DFT results

Calculations on a manganese substitutional on tellurium (site 3 of 3) in monoclinic arsenic tritelluride (1 in 18) with DD-RSH-CAM yield a net spin moment of the cell of 3 μB and a largest spin moment on one atom of 4.591 μB.
Calculations on the Mg$_2$V$_3$O$_8$ (100) surface [C2/m] (4.9 Å film) with r²SCAN yield an ionization potential of 2.9 eV.
Calculations on ScHfTaO6 [P42nm] with DD-RSH-CAM yield a calculated widest gap near the Fermi level of 6.346 eV and a calculated gap between filled and empty levels of 6.346 eV.
With HISS, we obtain for the (11-20) surface of CaYCu2Ge2 [P-3m1] (6.3 Å film) a density of states within about 0.2 eV of the Fermi level of 0.508 states/eV per atom.
With HSE, we obtain for the (001) surface of Sr2SiO4 [Fddd] (6.4 Å film) a calculated band gap of 4.8 eV.
With r²SCAN, we obtain for a zinc substitutional on copper in Cu$_2$CdGeS$_2$Se$_2$ [C2] (1 in 8) a lattice constant a of 12.18 Å, a lattice constant b of 5.658 Å, a lattice constant c of 5.668 Å, a mean distance from the doped site to its 4 nearest neighbours of 2.412 Å and a change in volume per atom of 1.836 %.
Calculations on InAuCuBi [P3m1] with MS-PBEl yield a density of states within about 0.2 eV of the Fermi level of 0.330 states/eV per atom and a mean Fermi velocity of 10.44 10⁵ m/s.
Calculations on a gold substitutional on cobalt in CoPtGe$_2$ [P2$_1$/m] (1 in 8) with r²SCAN yield a substitution energy of 1.1 eV.
With rev-vdW-DF2, we obtain for the rock-salt tantalum monocarbide (001) surface (4.4 Å film) (remark: doubtful: it includes the strain energy of another functional's geometry) a surface energy of 2.1 J/m². In the lab, TaC (phase not stated) shows a mean surface energy of 1.29 J/m² (1373 K).
Calculations on an arsenic substitutional on silicon in palladium silicide (Pd$_2$Si) [Fm$\bar{3}$m] (1 in 8) with HSE yield a density of states within about 0.4 eV of the Fermi level of 0.422 states/eV per atom.
Calculations on the Nb$_6$Cu$_7$ (10$\bar{1}$1) surface [R$\bar{3}$m] (8.4 Å film) with r²SCAN yield a work function of 3.9 eV.
Calculations on a neutral Fe-on-Pd antisite (site 4 of 5) in NbFePd14 [P4/mmm] (32-atom cell, from the pure elements) with optB86b-vdW (remark: doubtful: it includes the strain energy of another functional's geometry) yield a formation energy of 0.2 eV.
Calculations on the (0001) surface of Co2AgSn4 [R-3m] (9.0 Å film) with HSE yield a work function of 4.2 eV.
Calculations on Mo3SeS3Te2 [Cm] with r2SCAN+rVV10 yield a density of 6.402 g/cm³, a mean distance to the nearest neighbour of 2.493 Å, a lattice constant a of 13.19 Å, a lattice constant b of 3.317 Å, a lattice constant c of 10.08 Å and a β of the conventional cell of 122.4 °.
With HISS, we obtain for the PdNiAuIn$_2$ (11$\bar{2}$0) surface [P3m1] (6.6 Å film) a calculated band gap of 0.0 eV.
With PET-OMat-S (machine-learned potential), we obtain for Sc5Zn4Al [P4/mmm] a shear modulus (Hill average) of 39.50 GPa, a Young's modulus (Hill average) of 100.6 GPa, an elastic constant C11 of 98.01 GPa, an elastic constant C12 of 59.83 GPa, an elastic constant C13 of 63.61 GPa and an elastic constant C33 of 94.62 GPa.
Calculations on Fe$_3$Pt$_2$Pd$_2$Ni$_3$ [P4mm] with MACE-MPA-0 (machine-learned potential) yield a formation energy of -0.1 eV per atom.
With GGA-PBEsol, we obtain for a neutral sulfur antisite on the tellurium site (site 2 of 3) in ordered HgS0.2Se0.2Te0.6 [Cm] (supercell size: 30 atoms, reference: pure elements) a formation energy of 0.0 eV.
With r2SCAN+rVV10, we obtain for the neutral tin vacancy (site 4 of 4) in Sn$_4$GeSi$_9$ [Cm] (42-atom cell) (remark: doubtful: a label or description may not fit the structure that was computed) a density of states within about 0.4 eV of the Fermi level of 0.157 states/eV per atom.
Calculations on a calcium substitutional on hafnium in hafnia (HfO$_2$) [Pca2$_1$] (1 in 8) with HISS yield a calculated widest gap near the Fermi level of 3.787 eV, a calculated gap between filled and empty levels of 2.633 eV, a net spin moment of the cell of 2 μB and a largest spin moment on one atom of 0.800 μB. As measured, undoped HfO2 (phase not stated) has a band gap of 5.5 eV (bulk).
Calculations on a (100) slab of scandium digermanide (ScGe$_2$) [Cmcm] (5.8 Å film) with r²SCAN yield a surface energy of 1.6 J/m².
With LDA, we obtain for a sheet of α-ZrNCl [Pmmn] (1 layer) a hole mass (harmonic mean over directions) of 0.454 m_e.
Calculations on a magnesium substitutional on silver in monoclinic silver(I) carbonate (1 in 12) with HSE yield a calculated widest gap near the Fermi level of 1.646 eV and a calculated gap between filled and empty levels of 0.000 eV. In experiments on undoped Ag2CO3 (monoclinic, P21/m), the band gap is 2.5 eV.
Calculations on a (0001) surface slab of Mn$_2$Ga$_2$Sn (about 15 Å thick (on the ordered crystal's own axes), with Pb for the outermost Ga) with GGA-PBEsol yield a mean distance to the nearest neighbour of 2.554 Å, a height between the outermost atoms of 14.60 Å and a distance from a replaced site to the nearest atom of the rest of the film of 2.926 Å.